Formula; Case; Theory; Remark; Log10 of the rate of crossing the barrier in s⁻¹ (from the gas at 1 Torr, per free site, 25 °C); Log10 of the rate of crossing the barrier in s⁻¹ (from the gas at 1 Torr, per free site, 250 °C); Log10 of the rate of crossing the barrier in s⁻¹ (from the gas at 1 Torr, per free site, 600 °C); Log10 of the rate constant of crossing the barrier in s⁻¹ (from the adsorbed state, 25 °C); Log10 of the rate constant of crossing the barrier in s⁻¹ (from the adsorbed state, 250 °C); Log10 of the rate constant of crossing the barrier in s⁻¹ (from the adsorbed state, 600 °C)
amorphous SiO2 surface with a coverage of 4.1 OH/nm²; "etch step (*O)SiF3 + CHF3(g) → *OCHF2 + SiF4(g) (CHF3 breaking the last Si-O back bond; once the site has reacted with 2 HF), scission of the 1.60 Å bond at the Si with starting bonds Si-F 1.56, 1.57, 1.57 Å and Si-O 1.60 Å, in-plane cell area 1.45 nm²"; transition-state theory on HSE06-D3(BJ)//r2SCAN+rVV10 with a ωB97M-V cluster correction; "r2SCAN+rVV10 missed its lab check on barriers; one patch of a glass that a learned potential made; one site of one small amorphous model; the saddle may be that of another motion; the surface is metastable, as it has a lower form"; -30.2; -16.5; -9.0; -23.0; -7.8; 0.3